Simulation summary

InGaZnO<sub>4</sub> (amorphous, low density, 4.75 g/cm³), O atom (bonded to 1 In, 1 Ga and 1 Zn at 1.83 to 2.15 Å), no defects, quench #3 by DFT (r2SCAN) (remark: such values missed their lab check; a learned potential made the glass) => C_Q(¹⁷O) 4.10 MHz, asymmetry parameter of the nuclear quadrupole interaction 0.36